[HSE06 (partly with r²SCAN force constants) + T-matrix and Boltzmann transport] 4H-SiC (space group P63mc), Pt on Si's site, 4H polytype, hexagonal (h) Si site, charge -1, 3 unpaired electrons, no free-carrier scattering, averaged over directions (remark: the same calculation in r2SCAN missed its lab check on dopants that give free carriers; the defect's scattering is probably a little low; leaves out scattering by the defect's spin or reorientation; from a small supercell, whose images affect the defect strongly): threshold defect concentration (lowering the lattice thermal conductivity at 300 K by 10%) = 1.6e+18 cm⁻³, threshold defect concentration (lowering the lattice thermal conductivity at 300 K by 50%) = 3.1e+19 cm⁻³
[r²SCAN + T-matrix and Boltzmann transport] gallium(III) arsenide, gallium-site copper, defects of charge -2, ignoring scattering from mobile carriers (remark: this method missed its lab check on dopants that give free carriers; the defect's scattering is probably a little low; the change in the bonds probably reaches beyond the atoms calculated): threshold defect concentration (lowering the lattice thermal conductivity at 300 K by 10%) = 4.6e+19 cm⁻³, threshold defect concentration (lowering the lattice thermal conductivity at 300 K by 50%) = 8.5e+20 cm⁻³
[HSE06 (partly with r²SCAN force constants) + T-matrix and Boltzmann transport] C (space group Fd-3m), Ca on C's site, charge -1, 1 unpaired electron, no free-carrier scattering (remark: the same calculation in r2SCAN missed its lab check on dopants that give free carriers; leaves out scattering by the defect's spin or reorientation; from a small supercell, whose images affect the defect strongly): threshold defect concentration (lowering the lattice thermal conductivity at 300 K by 10%) = 1.1e+18 cm⁻³, threshold defect concentration (lowering the lattice thermal conductivity at 300 K by 50%) = 1.6e+19 cm⁻³
[HSE06 (partly with r²SCAN force constants) + T-matrix and Boltzmann transport] α-Al2O3 (space group R-3c), As on O's site, charge -1, no free-carrier scattering, averaged over directions (remark: the same calculation in r2SCAN missed its lab check on dopants that give free carriers; the defect's scattering is probably a little low): threshold defect concentration (lowering the lattice thermal conductivity at 300 K by 10%) = 1.5e+19 cm⁻³, threshold defect concentration (lowering the lattice thermal conductivity at 300 K by 50%) = 2.3e+20 cm⁻³
[r²SCAN + T-matrix and Boltzmann transport] indium gallium zinc oxide (space group R3m, #160), zinc-site zirconium, ordered approximant, +2 charged defect, excl. free-carrier scattering, directional avg. (remark: this method missed its lab check on dopants that give free carriers; the defect's scattering is probably a little low; the real, disordered material conducts heat much less well): threshold defect concentration (lowering the lattice thermal conductivity at 300 K by 10%) = 8.2e+19 cm⁻³
[r²SCAN + T-matrix and Boltzmann transport] zinc-blende GeSi, germanium-site boron, ordered cell, defect charge -1, scattering by free carriers not included (remark: this method missed its lab check on dopants that give free carriers; the real, disordered material conducts heat much less well): threshold defect concentration (lowering the lattice thermal conductivity at 300 K by 10%) = 1.2e+19 cm⁻³, threshold defect concentration (lowering the lattice thermal conductivity at 300 K by 50%) = 1.7e+20 cm⁻³
[PBEsol (partly with r²SCAN force constants) + T-matrix and Boltzmann transport] diamond cubic Si (space group Fd-3m), Er on Si's site, charge -1, Er relaxed off the site, no free-carrier scattering (remark: the same calculation in r2SCAN missed its lab check on dopants that give free carriers; from a small supercell, whose images affect the defect strongly; rough, as it relaxed to another structure than r2SCAN's; that move may be an artifact of one k-point; rough, as its distortion may be an artifact of one k-point): threshold defect concentration (lowering the lattice thermal conductivity at 300 K by 10%) = 9.5e+17 cm⁻³, threshold defect concentration (lowering the lattice thermal conductivity at 300 K by 50%) = 1.7e+19 cm⁻³